DFT results

Crystal & Symmetry & System & Method & Result & expt. \\
\hline
Sr2TaN3 & Cmc21 & - & r²SCAN+rVV10 & heat of formation -1.4 eV per atom & - \\
trigonal Bi$_2$SrO$_6$ & P$\bar{3}$1m, no. 162 & temperature: 300 & Boltzmann equation in PET-MAD, on a structure that the potential relaxed and DFT didn't & average lattice thermal conductivity at 300 K from the Boltzmann transport equation with a machine-learned potential 6.03 W/(m K); lattice thermal conductivity along the most conductive direction at 300 K from the Boltzmann transport equation with a machine-learned potential 7.18 W/(m K); κ$_L$ along the lowest-κ direction at 300 K (MLIP, BTE) 3.73 W/(m K); MLIP-based Boltzmann-transport lattice thermal conductivity anisotropy (highest/lowest direction) at 300 K 1.93; MLIP-BTE average κ$_{lat}$ at 300 K with no isotope scattering 6.04 W/(m K); avg. phonon linewidth/frequency (300 K, BTE, ML potential) 1.2 % & - \\
orthorhombic BiSrO$_2$Cl & Cmcm, no. 63 & - & HSE06 & volume 20 Å^3/atom & - \\
orthorhombic Ac$_2$SrTe$_3$ & Immm, no. 71 & - & r²SCAN+rVV10 & heat of formation -1.8 eV per atom & - \\
CdI2-type rhodium ditelluride & - & - & PBEsol & electron-phonon-coupling-weighted log-average phonon energy 9.8 meV; London penetration depth λ$_L$ in the clean limit 47 nm; ξ$_{clean}$ 206 nm; relative spread of the superconducting gap Δ$_k$ across the Fermi surface 42 %; λ × mean-squared phonon energy 124 meV² & - \\
cubic Laves phase Pd$_2$Sr & - & - & r²SCAN, from the optical spectrum & plasma frequency ω$_p$ of the free electrons 2.88 eV & - \\
monoclinic ReLi$_3$O$_5$ & P2$_1$, no. 4 & - & r²SCAN & volume 10 Å^3/atom & - \\
KCuO2 & Cmcm & temperature: 300 & Boltzmann equation in PET-OMAD, on a structure that the potential relaxed and DFT didn't & average lattice thermal conductivity at 300 K from the Boltzmann transport equation with a machine-learned potential 4.36 W/(m K); lattice thermal conductivity along the most conductive direction at 300 K from the Boltzmann transport equation with a machine-learned potential 9.38 W/(m K); κ$_L$ along the lowest-κ direction at 300 K (MLIP, BTE) 1.66 W/(m K); MLIP-based Boltzmann-transport lattice thermal conductivity anisotropy (highest/lowest direction) at 300 K 5.65; MLIP-BTE average κ$_{lat}$ at 300 K with no isotope scattering 4.41 W/(m K); avg. phonon linewidth/frequency (300 K, BTE, ML potential) 3.4 % & - \\
hexagonal PtPo & P6$_3$/mmc, no. 194 & - & r²SCAN+rVV10 & magnetic moment 0.0 Bohr magnetons per atom & - \\
orthorhombic V$_2$BaTl$_4$O$_8$ & Cmc2$_1$, no. 36 & - & r²SCAN & calculated minimum direct energy gap 3.14 eV & - \\
BaSrNF & R3m & - & r²SCAN & calculated minimum direct energy gap 1.83 eV & - \\
antifluorite Be2B & Fm-3m & - & PBE & heat of formation 0.0 eV per atom & formation enthalpy -16.7 kcal/mol (298 K) \\
cubic TlTbLi$_2$ & Fm$\bar{3}$m, no. 225 & - & PBEsol & volume 19 Å^3/atom & - \\
tetragonal CoCaC & P4$_2$/mmc, no. 131 & - & r²SCAN & calculated electronic band gap 0.0 eV & - \\
orthorhombic CdK$_2$Te$_2$ & Immm, no. 71 & - & HSE06 & calculated electronic band gap 1.1 eV & - \\
orthorhombic RuYB$_2$ & Pnma, no. 62 & - & r²SCAN, from the Fermi surface & direction-averaged plasma frequency 2.13 eV & - \\